Simulation summary

Q: What does DFT (PBEsol) give for a nanosheet of ClOV (under an in-plane biaxial strain of -1.2%)?
A: The magnetization M is 0.67 μB per atom.

Task: estimate the DFT (PBE) result for Ba2TiSnO6 in Pmm2.
Answer: lowest zone-centre optic mode frequency (negative when imaginary) -232.6 1/cm, mean clamped-ion dielectric constant 5.192 and n∞ (orientational average) 2.279

Q: What does DFT (PBE) give for 8H-SiC in P63mc?
A: The theoretical band gap Eg is 1.77 eV.
In the lab, it shows a band gap of 2.86 eV (8H, indirect, exciton gap).

Q: What does SCAN give for C2Ge2Si3Sn in Amm2, no. 38?
A: The atomic volume is 16.4 Å^3/atom.

Task: estimate the DFT (PBE) result for MnP-type PtGe in Pnma.
Answer: density of states N(E) averaged over approximately EF ± 0.2 eV 0.260 states/eV per atom

Q: What does DFT (PBEsol) give for a sheet of GaInSb2Te6 (remark: doubtful)?
A: The ionisation energy is 4.71 eV.

Task: estimate the DFT (PBEsol) result for CdSb2Si in P4/mmm, no. 123 (remark: doubtful).
Answer: ⟨vF⟩ 9.329 10⁵ m/s

Q: What does DFT (PBE) give for a nanosheet of NbS2?
A: The lowest zone-centre optic mode frequency (negative when imaginary) is 218.3 1/cm.

Q: What does MEAM (force field) give for wurtzite AlN in P63mc (-4.5% uniaxial strain along [11-20], other dimensions held)?
A: The strain energy per atom is 24.37 meV/atom and the uniaxial stress σ (positive in tension) is -17.63 GPa.

Task: estimate the GW (G0W0@LDA) result for BaO3Ti in Amm2, no. 38 (P = 3 GPa).
Answer: theoretical minimum direct band gap 4.316 eV
In the lab, BaO3Ti (P4mm) at ambient pressure shows a smallest direct gap of 3.05 eV (298 K, optical absorption).

Task: estimate the HSE06@PBE result for Mg3O4Zn in P4/mmm, no. 123.
Answer: theoretical band gap Eg 4.79 eV

Q: What does vdW-DF-cx give for a nanosheet of ClFe2Sb?
A: The magnetization M is 1.23 μB per atom.